{"formula": "In₂Mg", "sg": "P4/nmm", "xc": "r2SCAN+rVV10", "volume [Å³/atom]": 24.1}
{"formula": "Ni₇Pt", "sg": "Fm3̄m", "xc": "r²SCAN", "volume [Å³/atom]": 11.3}
{"formula": "GeP₂TeZn₂", "sg": "I4̄m2", "xc": "r2SCAN+rVV10", "volume [Å³/atom]": 22.2}
{"formula": "Cu₃GaZn₂", "sg": "P3m1", "xc": "r²SCAN", "volume [Å³/atom]": 12.8}